DFT results

According to r2SCAN, double perovskite Ca₂ScSbO₆ has a density of 4.68 g/cm³, an energy above competing phases of -54 meV/atom and a cohesive energy of 5.74 eV/atom. At the r2SCAN level, TiTa (P21/m) shows an energy of formation of 0.1 eV/atom. At the DD-r2SCANH with spin-orbit coupling level, Cd₄SeS₃ (Pmn2₁, No. 31) shows a computed band gap of 2.4 eV. At the PBEsol level, LaZnC (C2/m) shows a resistivity at 300 K of a square wire 8 nm wide of 69.8 μΩ cm. At the DD-RSH-CAM level, Al10Si2O19 (Pm) shows a computed excess of the least direct gap over the band gap by DD-RSH-CAM of 0.01 eV. According to r2SCAN, Ti3AlO (Pm-3m) (remark: the magnetic order is undecided) has a net moment of 0.3 μB/atom. At the r2SCAN+U level, NaCaMnO₄ (Cmcm, No. 63) shows a net moment of 0.0 μB/atom. At the r2SCAN level, D022 VNi₃(110) (spin polarisation off) shows a surface energy of 3.0 J/m2. At the r2SCAN+rVV10 level, NdPdI (P-3m1, No. 164) shows a volume of 31 Å³/atom. According to a model fitted to full electron-phonon transport (PBEsol, on bands fitted to HSE06's), rh-indium oxide has a best power factor with holes, as a mean over directions, by a model fitted to full matrix elements of 16 μW/(cm K²) and a best power factor with electrons, as a mean over directions, by a model fitted to full matrix elements of 4.7 μW/(cm K²). At the r2SCAN+rVV10 level, La3GaO (Pm-3m) shows a ratio of the second-greatest to the greatest of the three principal plasma energies of 1, a share of sunlight that a flat surface absorbs of 39 %, a transmittance of daylight through a film 200 nm thick of 0.00 %, a plasmonic quality −ε1/ε2 at 555 nm of 0.42, a reflectance at 555 nm of 59 % and a contrast of the reflectance between polarisations at 555 nm of 0 points. According to Boltzmann equation in r2SCAN, AlGeO3 (P-31m) has a share of the lattice thermal conductivity that is tunnelling between modes at 300 K by the Boltzmann equation in r2SCAN of 1.00 %, a ratio of the best direction's lattice thermal conductivity to the worst's at 300 K by the Boltzmann equation in r2SCAN of 1.53, a lattice thermal conductivity in its worst direction at 300 K by the Boltzmann equation in r2SCAN of 33.06 W/(m K), a mean width of the phonons, as a share of their frequency, at 300 K by the Boltzmann equation in r2SCAN of 0.60 %, a mean lattice thermal conductivity at 300 K by the Boltzmann equation in r2SCAN of 44.71 W/(m K) and a mean lattice thermal conductivity in r2SCAN at 300 K in grains of 20 nm of 8.2 W/(m K). At the r2SCAN level, SmPd₂Ga₃ (P6/mmm, No. 191) shows a shear modulus of 59 GPa and a Young's modulus of 153 GPa. According to anisotropic Eliashberg theory in r2SCAN, NbMoGaC (P-3m1) has a superconducting temperature by anisotropic Eliashberg theory in r2SCAN, with any correction for spin-orbit coupling of 10.0 K. At the r2SCAN level, palladium sulfate (P4₂/m, No. 84) shows a net moment of 0.0 μB/atom. According to PBE0, Ba₂Sn₃O₈ (C2/m, No. 12) has a computed band gap of 4.6 eV. According to anisotropic Eliashberg theory in r2SCAN, Sc₈N₅ (R-3m, No. 166) (spin-orbit: if heavy) has a superconducting temperature by anisotropic Eliashberg theory in r2SCAN, with any correction for spin-orbit coupling of 0.0 K. According to r2SCAN, La₃Ir₂O (C2/c, No. 15) has an energy of formation of -1.5 eV/atom. At the isotropic Eliashberg theory in r2SCAN level, La₂Al₂Ge₃ (R-3m, No. 166) (spin-orbit: if heavy) shows a superconducting temperature by isotropic Eliashberg theory of 0.0 K. According to Boltzmann equation in the hybrid HSE06, nickel orthosilicate spinel (remark: without scattering by spins) has a ratio of the best direction's lattice thermal conductivity to the worst's at 300 K by the Boltzmann equation in HSE06 of 1.00, a lattice thermal conductivity in its worst direction at 300 K by the Boltzmann equation in HSE06 of 26.12 W/(m K) and a mean lattice thermal conductivity in HSE06 at 300 K of 26.12 W/(m K). At the r2SCAN level, Zr₆ON(10-10) (P-31c, No. 163) shows a surface energy of 1.8 J/m2. According to r2SCAN, TlBa₅I₄(001) (I4/m, No. 87) has a surface energy of 0.3 J/m2. At the r2SCAN level, Li₃Pb(100) (Fm-3m, No. 225) shows a surface energy of 0.7 J/m2. At the Meep, on r2SCAN with the gap of HSE06 level, AgMg₂InTe₄ (I-42m, No. 121) (gap: HSE06) shows a mask's difference in best focus between two pitches of 6.0 nm and a contrast of the mask's dense lines of 94.4 %.